Calculated properties

According to r²SCAN+U, K2CoCl4F2 (space group C2/m, #12) has an average Bader volume of K of 20.6 Å³, an average Bader volume of Co of 7.6 Å³, an average Bader volume of Cl of 29.5 Å³ and an average Bader volume of F of 16.6 Å³.

According to DFT (r2SCAN), Ba2SrMgIn2 (space group Pmc21, #26) has an average Bader volume of Ba of 35.6 Å³, an average Bader volume of Sr of 23.8 Å³, an average Bader volume of Mg of 14.9 Å³ and an average Bader volume of In of 58.1 Å³.

According to r²SCAN+U, MnF3 (space group Pbam, #55) has an average Bader volume of Mn of 7.5 Å³ and an average Bader volume of F of 14.9 Å³.

According to DFT (r2SCAN), PtCu2Zn4 (space group I4/mmm, #139) has an average Bader volume of Pt of 19.4 Å³, an average Bader volume of Cu of 13.9 Å³ and an average Bader volume of Zn of 13.6 Å³.

According to DFT (r2SCAN), Hf3Cu2Zn9 (space group Immm, #71) has an average Bader volume of Hf of 15.3 Å³, an average Bader volume of Cu of 14.1 Å³ and an average Bader volume of Zn of 15.3 Å³.

According to DFT (r2SCAN), LaMg2P2 (space group P-3m1, #164) has an average Bader volume of La of 23.6 Å³, an average Bader volume of Mg of 6.4 Å³ and an average Bader volume of P of 37.6 Å³.

According to DFT (r2SCAN), Sr2BiRuO6 (space group P21/c, #14) has an average Bader volume of Sr of 16.5 Å³, an average Bader volume of Bi of 16.6 Å³, an average Bader volume of Ru of 10.0 Å³ and an average Bader volume of O of 13.8 Å³.

According to DFT (r2SCAN), Ti10Ge7 (space group P-31m, #162) has an average Bader volume of Ti of 11.4 Å³ and an average Bader volume of Ge of 22.5 Å³.

At the DFT (r2SCAN) level, ordered Mg0.2Zn0.8Pd (space group P4/mmm, #123) shows an average Bader volume of Mg of 5.5 Å³, an average Bader volume of Pd of 18.4 Å³ and an average Bader volume of Zn of 11.2 Å³.

At the r²SCAN+U+rVV10 level, Hg3MnO2F6 (space group P-3m1, #164) shows an average Bader volume of Hg of 21.7 Å³, an average Bader volume of Mn of 6.2 Å³, an average Bader volume of O of 15.1 Å³ and an average Bader volume of F of 14.4 Å³.

According to r²SCAN+U+rVV10, NaCuNpCl6 (space group P-31c, #163) has an average Bader volume of Na of 9.1 Å³, an average Bader volume of Cu of 12.3 Å³, an average Bader volume of Np of 18.2 Å³ and an average Bader volume of Cl of 30.5 Å³.

At the DFT (r2SCAN) level, ordered W0.75Mo0.25 (space group R-3m, #166) shows an average Bader volume of W of 16.2 Å³ and an average Bader volume of Mo of 14.8 Å³.

According to DFT (r2SCAN), ordered Na0.5Li1.5Ge (space group Pnma, #62) has an average Bader volume of Na of 10.4 Å³, an average Bader volume of Li of 3.9 Å³ and an average Bader volume of Ge of 43.3 Å³.

According to DFT (r2SCAN), LiBiO3 (space group Pccn, #56) has an average Bader volume of Li of 2.9 Å³, an average Bader volume of Bi of 12.8 Å³ and an average Bader volume of O of 14.3 Å³.

According to r²SCAN+rVV10, 3R-GaSe has an average Bader volume of Ga of 17.2 Å³ and an average Bader volume of Se of 31.8 Å³.

At the DFT (r2SCAN) level, PuPd5Al2 (space group I4/mmm, #139) shows an average Bader volume of Pu of 18.6 Å³, an average Bader volume of Pd of 19.7 Å³ and an average Bader volume of Al of 5.8 Å³.